Simulation summary

gaseous IrH(C2H4)CpBr; ωB97X-D3(BJ); magnitude of the dipole moment 5.75 D
Sc substituting for one Cu atom at a depth of 1.2 Å in Cu(110); r²SCAN+rVV10 on rescaled rev-vdW-DF2 geometries (remark: the same calculation in rev-vdW-DF2 missed its lab check on pure metals); substitution energy E_sub (Sc on the Cu site, elemental solid reference states) -0.35 eV; E_seg (vs. equivalent site 3.7 Å deep, negative when this site is preferred) -0.38 eV
amorphous In-Ga-O with In:Ga = 2:1, In atom (bonded to 6 O at 2.12 to 2.32 Å), pristine, quenched model 7; r²SCAN with semicore states (remark: such values missed their lab check, which had only other elements; a learned potential made the glass; the sign means little, as η is near 1); C_Q (e²qQ/h) of ¹¹⁵In -216 MHz
SiCl3CH3/NiSi(010) (Ni/Si-terminated, axis convention b < a < c); r²SCAN+rVV10//rev-vdW-DF2 (remark: the same calculation in rev-vdW-DF2 missed its lab check on binding energies); G_ads (harmonic), 10 Pa, 200 °C 0.71 eV; G_ads (harmonic), 10 Pa, 300 °C 0.95 eV; G_ads (harmonic), 10 Pa, 400 °C 1.18 eV
W(110), with half a layer of O in threefold hollows (2×1), band of the symmetric W-N stretch of N bonded to two C and two W (mixed with the torsion of CH3 bonded to N; one mode per cell) at the reacting site after the step SiMe3(NMe2) → SiMe3* + NMe2*, 1.1 nm² cell; r²SCAN+rVV10 (remark: not checked against measurements; the product may have lower forms); infrared intensity I⊥ (per cell, field perpendicular to the surface plane) 0.6 km/mol
amorphous La2O3, reaction La-O + HCl → La-Cl + H-O of one molecule with one La-O bond, at one 2.46 Å bond picked as typical, with the attacked La bonded to 7 O, and the leaving O to 4 La at angles of 104°, 106° and 135° to the bond; PBE0-D3(BJ) on r²SCAN+rVV10 geometries (remark: the same calculation in r2SCAN+rVV10 missed its lab check on reaction energies; a learned potential made the glass; other bonds change too; the search is unsure in glasses with a metal; the molecule falls apart with no barrier; the attacked bond doesn't fully break; includes a lasting rearrangement of the glass); reaction energy relative to the gas-phase molecule and the pristine glass (negative = exothermic) -1.71 eV
WH(O)Cl3 + SiH4 → WH2(O)Cl2 + SiH3Cl (gas-phase ligand exchange); ωB97M-V//ωB97X-D3(BJ) (ωB97X-V for some structures) (remark: not checked against measurements; part of the path wasn't followed, so the barrier may be higher); ΔH‡(298 K) relative to separated reactants on the singlet surface 66.5 kJ mol⁻¹
an intermediate of the gas-phase reaction Hf(N(CH3)2)3Cp + cyclo[NHSiH2NHSiH2] → Hf(NHSiH2NHSiH2N(CH3)2)(N(CH3)2)2Cp, singlet, with both the old and the new bonds, off the path; second reactant: a molecular model of a silazane ring of two Si; surface modeled: silicon nitride; PBE0-D3(BJ)//ωB97X-D3(BJ) (remark: not checked against measurements; a structure keeps a stray imaginary mode); relative enthalpy at 298 K (vs. separated reactants) -57.8 kJ mol⁻¹
bare α-Al2O3(0001), reaction AlMe2(OiPr) → AlMe(OiPr)* + Me* (dissociative adsorption), in-plane supercell area of 1.37 nm²; r²SCAN+rVV10 (remark: not checked against measurements); reactant Ead (negative for exothermic adsorption) -5.17 eV; energy of reaction from isolated reactants to product -5.17 eV; ΔE from the isolated reactants to the product at the lowest-energy site found -5.22 eV
gaseous Rh(iPr-amd)(C2H4), name: (N,N'-diisopropylacetamidinato)(ethylene)rhodium; B2GP-PLYP-D3(BJ)//ωB97X-D3(BJ) (remark: not checked against measurements; an electronic state is unsure); vertical ionization energy 6.78 eV
the gas-phase abstraction MoO2(acac)2 + CH3 → MoO2(CH3C(O)CHC(CH2)O)(acac) + CH4, acac: acetylacetonate; transition-state theory with Eckart tunneling on PW6B95-D3(BJ)//ωB97X-D3(BJ) (remark: not checked against measurements); log₁₀ of the rate coefficient in cm³ molecule⁻¹ s⁻¹ at 100 °C in the high-pressure limit -16.4; log₁₀ of the rate coefficient in cm³ molecule⁻¹ s⁻¹ at 200 °C in the high-pressure limit -15.9; log₁₀ of the rate coefficient in cm³ molecule⁻¹ s⁻¹ at 300 °C in the high-pressure limit -15.5; log₁₀ of the rate coefficient in cm³ molecule⁻¹ s⁻¹ at 400 °C in the high-pressure limit -15.1
α-cristobalite SiO2(101) with 4.9 single silanols per nm², C atom (in a molecule with no bond to the surface; bonded to 3 H and N) of intact adsorbed MeNHNH2, coverage 0.61 per nm²; r²SCAN ΔSCF on r²SCAN+rVV10 geometries (remark: its lab check passed, but had no case like this); C 1s core ionization energy (relative to the vacuum level of the surface with no adsorbate, calibrated using one experimental peak) 291.89 eV
CH2OH adsorbed on the Al/Ru termination of RuAl(110); rev-vdW-DF2; total net Bader charge summed over the adsorbate atoms -0.51 e; work-function difference between the surface with and without the adsorbate, one adsorbate per 1.01 nm² -0.46 eV; maximum harmonic vibrational wavenumber of the adsorbate 3507 1/cm
polar orthorhombic (Pca21) HfO2 with In on 6.25% of the cation sites and compensating vacancies on 1.56% of the O sites, (001) film at +2% biaxial strain, one quasi-random Hf30In2O63 cell, uniform polarization reversal with oxygen crossing the cation planes, through Pbcm; HSE06 on r²SCAN+rVV10 geometries (remark: not checked against measurements); ferroelectric switching barrier 214.1 meV per formula unit
Si₂Ge≡Ge• centre near the SiO2/relaxed Si0.25Ge0.75(001) interface, 0.9 Å into the Si0.25Ge0.75 from interface 1, total charge 0, reaction: Ge-H + H2O → Ge-OH + H2; r²SCAN (remark: one path at one site in one model; an end point may not be fully relaxed; not checked against measurements); transition state (TS) energy with the non-interacting neutral passivated defect and H2O gas molecule as the reference 1.62 eV
O vacancy with extra F near the In-terminated InAs(001)/Al2O3 interface, 0.4 Å into the amorphous Al2O3 from interface 1, the upper cation-terminated (001) face of InAs against Al2O3; HSE06 (remark: one site in one model; shallow levels aren't counted; includes a wider rearrangement of the stack); stable charge state across the InAs band gap 1 e
SiO2 on a Si(001) substrate, Si dangling bond (backed by three Si, a centre of the Pb family) near the interface, 0.9 Å into the Si from interface 1, total charge 0, reaction: Si-F + H2O → Si-OH + HF; HISS (remark: one path at one site in one model; the products have a lower arrangement; not checked against measurements); activation energy of the reverse reaction 0.92 eV
H2S-covered zinc-blende ZnS(110) (one molecule per topmost Zn, degree of dissociation into SH and H equal to 1/3), band of the bend of SH bonded to three Zn (the higher in wavenumber of 2 such; one mode per cell) at the reacting site before the step S-H* + HfCl4 → S-HfCl3* + HCl, in-plane cell area of 1.2 nm²; GGA-PBEsol (remark: not checked against measurements); infrared intensity I⊥ (per cell, field perpendicular to the surface plane) 0.9 km/mol
SiI2N(C(CH3)(NCH(CH3)2))(CH(CH3)2)(ads) on CoSi2(110) with Co/Si surface termination; rev-vdW-DF2 (remark: this method missed its lab check); formation energy referenced to gas-phase CH4, NH3, SiH4, HI and H2 2.71 eV
interstitial F in amorphous In-Ga-Zn oxide (In:Ga:Zn = 2:1:2), mean over sites; DD-PBE0 (remark: a learned potential made the glass; not checked against measurements; a lower hop is often missed; one hop doesn't show how mobile it is); lowest energy barrier for one F jump between sites at charge state -1 0.77 eV
hexagonal boron nitride, complex formed by the N vacancy and a substitutional Al impurity at the B site (V(N)–Al(B)), at the measured lattice, charge 0, spin 1/2, about C2 symmetry, nucleus: N with 3 B at 1.45 Å, 3.13 Å from the atom with the most spin, mean of 2 alike; DD-PBE0 on HSE06 geometries; isotropic ¹⁴N hfcc 1.78 MHz; dipolar hyperfine coupling T of ¹⁴N (A∥ = A_iso + 2T) 0.53 MHz; ¹⁴N nuclear quadrupole coupling constant -0.09 MHz; atomic spin population (Voronoi partitioning) 0.010 electrons
CH4/H-diamond(111) adsorption system (one H per top C atom), non-dissociative adsorption, θ = 1.14 nm⁻²; ωB97M-V//r²SCAN+rVV10 (remark: not checked against measurements); ΔE_ads (negative means binding) -0.14 eV
amorphous HfO2 with 6.7 OH per nm², band of the bend of OH bonded to two Hf (the highest in wavenumber of 3 such; one mode per cell) at the reacting site before the step O-H* + SiMe3(NMe2) → O-SiMe3* + HNMe2, 1.2 nm² cell; GGA-PBEsol (remark: such values missed their lab check in r2SCAN+rVV10; one small patch, and a learned potential made the glass); harm. freq. 927 1/cm
CH3CH2OH(ads) → CH3CHOH(ads) + H(ads) on Me-amd-precovered (3.1 nm⁻²) Ru(0001), 1.59 nm² cell, Me-amd: N,N'-dimethylacetamidinate; RPBE//rev-vdW-DF2 (remark: not checked against measurements); energy change of the surface reaction, each species adsorbed on its own 1.11 eV